1. AlF3, recoiling Al atom, α-AlF3, CN = 6 (F), 176 atoms, 0 K, knock-on along the Miller–Bravais direction [-0.73 1 -0.27 0.68], 43° from the closest bond, miss distance 0.8 Å to the F atom 3.6 Å in front, one MD run with 29.7 eV PKA energy: r²SCAN molecular dynamics residual Al vacancy count 1, residual F vacancy count 0.00, number of surviving interstitials, off-site atoms and antisites 2, number of atoms relocated to another lattice site of their own species 0.00, final PKA distance d_final from its starting site 2.0 angstrom
2. Al2O3, recoiling Al atom, corundum lattice, primary knock-on atom with 6 bonds to O, 190-atom simulation cell at 0 K, initial velocity along [0.22 -0.47 0.25 1], 41° off the direction of a bond partner, impact parameter 0.7 Å for the Al atom 2.6 Å ahead, one run at a recoil energy of 39.1 eV: r²SCAN molecular dynamics (remark: an atom ends near the limit at which its site counts as vacant) residual Al vacancy count 1, residual O vacancy count 0.00